Calculated properties

AgNbSe2 (P63/mmc); DFT (r2SCAN); formation energy: -0.70 eV/atom
La₂ScRh₄Si₃ (P4̄m2); DFT (r2SCAN); formation energy: -1.08 eV/atom
Rb₃Pr₂BiS₆ (C2/m); r²SCAN+rVV10; formation energy: -1.73 eV/atom
MoNi₃Pt₂ (C2/m); DFT (r2SCAN); formation energy: -0.11 eV/atom
MgPd5Pt2 (Pbam); DFT (r2SCAN); formation energy: -0.29 eV/atom
ScO (scandium(II) oxide) (R3̄m); DFT (r2SCAN); formation energy: -3.12 eV/atom
Ca₃GaAlSn₂ (Imm2); DFT (r2SCAN); formation energy: -0.63 eV/atom
HfAuSi (Cmcm); DFT (r2SCAN); formation energy: -0.54 eV/atom
cadmium metagermanate perovskite; DFT (r2SCAN); formation energy: -1.56 eV/atom
MgWPd6 (P4/mmm); DFT (r2SCAN); formation energy: -0.29 eV/atom
Cs3LaNb2O8 (P-3m1); DFT (r2SCAN); formation energy: -2.82 eV/atom
BaMn₂Ru₄O₁₁ (C2/c); r²SCAN+U; formation energy: -1.70 eV/atom
Ni₈Ge₂B₃ (Pmmn); DFT (r2SCAN); formation energy: -0.30 eV/atom
SrPd5Ge3 (Cmcm); DFT (r2SCAN); formation energy: -0.63 eV/atom
LaHfF₇ (P2₁); DFT (r2SCAN); formation energy: -4.24 eV/atom
BaGeSe2 (Pmc21); r²SCAN+rVV10; formation energy: -1.32 eV/atom